Compound, Symmetry, System, Method, Remark, Result
ScRh2NiB, P4/mmm, -, WC, -, average DOS within approximately ±0.2 eV of the Fermi level 0.065 states/eV per atom
TaSi2C3, P3m1, -, PBEsol, -, average DOS within approximately ±0.2 eV of the Fermi level 0.405 states/eV per atom
BaGa2Sb, P4mm, -, r2SCAN, -, average DOS within approximately ±0.2 eV of the Fermi level 0.308 states/eV per atom; average electron speed at the Fermi level 5.266 10⁵ m/s; intraband plasma frequency ω_p (isotropic average) 3.037 eV; ω_p (basal plane) 3.681 eV; c-axis Drude plasma frequency 0.756 eV; direction-averaged ρλ 35.91 10⁻¹⁶ Ω m²
CrZrCN, R3m, -, MS1, not the ground state, average DOS within approximately ±0.2 eV of the Fermi level 0.233 states/eV per atom; average electron speed at the Fermi level 4.207 10⁵ m/s; spin polarisation of the electronic states near the Fermi level 53.65 %; maximum local spin moment 2.677 μ_B
MnFe2, Cmcm, -, LDA, -, average DOS within approximately ±0.2 eV of the Fermi level 1.186 states/eV per atom
Sc2IrAg, P4/mmm, -, rMS-RPBEl, -, average DOS within approximately ±0.2 eV of the Fermi level 0.580 states/eV per atom; average electron speed at the Fermi level 5.192 10⁵ m/s
SrRuP, P4/nmm, -2.4% biaxial strain in the (001) plane, TM, -, average DOS within approximately ±0.2 eV of the Fermi level 0.546 states/eV per atom; direction-averaged in-plane stress σ_ip (positive for tension) -4.355 GPa
Ga4AlN2Sb3, R3m, -, AM05, -, average DOS within approximately ±0.2 eV of the Fermi level 0.246 states/eV per atom